{"compound": "orthorhombic NiTa4Te4", "space_group": "Pbam, orthorhombic", "method": "r2SCAN+rVV10", "abs(m_spin) on Ni (SOC) [μB]": 0.20, "total m_s (with SOC) [μB per formula unit]": 0.63}
{"compound": "Fr2CuMnCl6", "space_group": "I4/mmm", "method": "r2SCAN+U+rVV10", "abs(m_spin) on Cu (SOC) [μB]": 0.50, "abs(m_spin) on Mn (SOC) [μB]": 4.30, "total m_s (with SOC) [μB per formula unit]": 4.00}
{"compound": "Am3CmV4O16", "space_group": "C222", "method": "r2SCAN meta-GGA", "abs(m_spin) on Am (SOC) [μB]": 5.23, "absolute local spin moment on curium including SOC [μB]": 6.26, "total m_s (with SOC) [μB per formula unit]": 1.02}
{"compound": "MnPd12Au5", "space_group": "C2/m", "method": "r2SCAN meta-GGA", "abs(m_spin) on Mn (SOC) [μB]": 4.24, "abs(m_spin) on Pd (SOC) [μB]": 0.14, "total m_s (with SOC) [μB per formula unit]": 6.10}
{"compound": "trigonal AmTiSbO6", "space_group": "P312, trigonal", "method": "r2SCAN meta-GGA", "abs(m_spin) on Am (SOC) [μB]": 5.30, "total m_s (with SOC) [μB per formula unit]": 5.84}
{"compound": "cubic Fr2KAgF6", "space_group": "Fm-3m, cubic", "method": "r2SCAN meta-GGA", "abs(m_spin) on Ag (SOC) [μB]": 0.95, "abs(m_spin) on F (SOC) [μB]": 0.17}
{"compound": "tetragonal Gd2Cu2O2TeS", "space_group": "P4mm, tetragonal", "method": "r2SCAN meta-GGA", "abs(m_spin) on Gd (SOC) [μB]": 6.82}
{"compound": "triclinic ReBr5", "space_group": "P-1, triclinic", "method": "r2SCAN+rVV10", "abs(m_spin) on Re (SOC) [μB]": 1.28, "total m_s (with SOC) [μB per formula unit]": 1.94}
{"compound": "tetragonal MnPt5Sn", "space_group": "P4/mmm, tetragonal", "method": "r2SCAN meta-GGA", "abs(m_spin) on Mn (SOC) [μB]": 4.05, "total m_s (with SOC) [μB per formula unit]": 4.23}
{"compound": "monoclinic Cs2RbPuCl6", "space_group": "P21/c, monoclinic", "method": "r2SCAN+rVV10", "abs(m_spin) on Pu (SOC) [μB]": 4.54, "total m_s (with SOC) [μB per formula unit]": 4.85}
{"compound": "monoclinic CoPt2", "space_group": "Cm, monoclinic", "method": "r2SCAN meta-GGA", "abs(m_spin) on Co (SOC) [μB]": 2.26, "abs(m_spin) on Pt (SOC) [μB]": 0.33, "total m_s (with SOC) [μB per formula unit]": 2.79}
{"compound": "monoclinic MnTiTe4", "space_group": "P2/m, monoclinic", "method": "r2SCAN+rVV10", "abs(m_spin) on Mn (SOC) [μB]": 3.66, "abs(m_spin) on Ti (SOC) [μB]": 0.21, "total m_s (with SOC) [μB per formula unit]": 3.34}